DFT results

MgZn$_{2}$O$_{3}$ [Cmc2$_{1}$] (Cmc21 ordered phase, 44% dissimilar pairs) was studied in PBE+D3(BJ) (remark: doubtful: it includes the strain energy of another functional's geometry), where its energy measured from that of the Cmc21 ordering with an unlike-pair fraction of 33% equals -1.376 meV/atom.